DFT results

According to r²SCAN+rVV10, a shorted capacitor of polar (Pca21) Hf0.5Zr0.5O2 (001) between SrO-ended SrVO3(001) electrodes (8 cation planes thick, ordered alloy, cubic perovskite SrVO3 strained to fit the film, abrupt single-domain model, polarization counted from cubic fluorite, at the interface that the polarization points away from) (remark: not checked against measurements; the electrode is strained by up to 6.8%) has an areal density of contacts from the film's Hf to the electrode's Sr of 15.1 per nm², a shortest length of contacts from the film's Hf to the electrode's Sr of 3.72 Å and a mean length of contacts from the film's Hf to the electrode's Sr of 3.99 Å.